First-principles data

[a mean-field microkinetic model on rev-vdW-DF2 (worse than guessing on published processes)] thermal ALD of NiSi2 on Si-terminated NiSi2(111) from Ni(Me-amd)2, then SiHCl3, then H2, doses: 10 Pa for 2 s then 100 Pa for 10 s then 100 Pa for 10 s, with 5 s purges, Me-amd: N,N'-dimethylacetamidinate (remark: this model missed its lab check; growth from the precursor alone may be false; the precursor already loosens a ligand as it lands; the model has no sink for the precursor's carbon, so any that stays limits growth; saturation is unsure, as dense layers rebuild the surface; unlimited, CVD-like growth from an endless supply of gas, off the film's composition, with solid C favoured): net Ni deposition per ALD cycle at 400 °C = 6.0 atoms/nm², net Si deposition per ALD cycle at 400 °C = 2.5 atoms/nm²
[a mean-field microkinetic model on r²SCAN+rVV10//rev-vdW-DF2 (worse than guessing on published processes)] NiSi-on-NiSi(111) thermal ALD (Ni/Si-terminated starting surface, Ni(CH2CHCH2)2 pulse then SiH2Cl2 pulse), doses: 10 Pa for 2 s then 100 Pa for 10 s, with 5 s purges (remark: this model missed its lab check; growth from the precursor alone may be false; the model has no sink for the precursor's carbon, so any that stays limits growth; no growth of NiSi, with solid C favoured; that may be false, as this functional puts deposition too far uphill; not yet steady): net Ni deposition per ALD cycle at 200 °C = 0.016 atoms/nm², net Si deposition per ALD cycle at 200 °C = 0.0080 atoms/nm², net Ni deposition per ALD cycle at 300 °C = 0.14 atoms/nm², net Si deposition per ALD cycle at 300 °C = 0.00 atoms/nm²
[a mean-field microkinetic model on rev-vdW-DF2 (worse than guessing on published processes)] thermal ALD of Ni2Si on Ni-terminated δ-Ni2Si(100) (axes b < a < c) from NiCp2, then SiH4, then H2, doses: 10 Pa for 2 s then 100 Pa for 10 s then 100 Pa for 10 s, with 5 s purges (remark: this model missed its lab check; the model has no sink for the precursor's carbon, so any that stays limits growth; saturation is unsure, as dense layers rebuild the surface; self-limited growth, off the film's composition, with solid SiC favoured): net Ni deposition per ALD cycle at 300 °C = 1.3 atoms/nm², net Si deposition per ALD cycle at 300 °C = 2.5 atoms/nm²